First-principles data

With DFT (r2SCAN), we obtain for a (101)-oriented SnCuZr surface (Pnma, #62) an adsorption energy of intact CH4 (r²SCAN) of -0.27 eV.